First-principles data

| Formula | Case | Method | Remark | Result |
|---|---|---|---|---|
| initially bare Ge(100), with buckled dimers (p(2×2)), after adsorbing 12.5 F per nm² | reaction HF(g) → F(surface) + 1/2 H2(g), 1.28 nm² cell | RPBE//r2SCAN+rVV10 | r2SCAN+rVV10 missed its lab check on metals; a rebuilt layer, which a real surface needn't reach | average reaction energy from zero to this coverage -0.35 eV |
| the reaction AlH(CH3O)* → Al(CH3O)* + H* on Al-terminated Al3Ta(110) | - | harmonic transition-state theory on rev-vdW-DF2 | this method missed its lab check on barriers; the saddle is mainly another motion than the bond's breaking | base-10 logarithm of the forward reaction rate constant in s⁻¹ at 200 °C 4.1; base-10 logarithm of the forward reaction rate constant in s⁻¹ at 300 °C 5.7; base-10 logarithm of the forward reaction rate constant in s⁻¹ at 400 °C 6.8; 300 °C reverse rate constant per site at unit coverages, log10(k/s⁻¹) 13.1 |